* a shorted capacitor of polar (Pca21) Hf0.5Zr0.5O2 (001) between Mo(110) electrodes, 8 cation planes thick, ordered alloy, bcc Mo strained to fit the film, abrupt single-domain model, polarization counted from cubic fluorite, with 1/2 O added and 1/2 H added for each outermost cation at its top interface: TASK on r2SCAN+rVV10 geometries (remark: not checked against measurements) difference between the polarities in the two interfaces' mean electron barrier (polarized up minus down) -0.10 eV